When Hf1 La2 O4 (P3m1, no. 156) is calculated with r2SCAN, the calculated band gap is 0.00 eV.

We ran r2SCAN+U on SrMn(CO3)2 (P-1) and found that its volume is 11.9 Å³ per atom.

We ran r2SCAN on ZrSnSiO6 (C2/m) and found that its calculated least direct gap is 2.73 eV.

When Ni2 O5 Si1 (P-1, no. 2) is calculated with r2SCAN+U, the volume is 11.5 Å³ per atom.